compound & theory & specific interfacial energy [J/m²] \\
\hline
Ag3Sn on Ge(111) & r2SCAN & 0.56 \\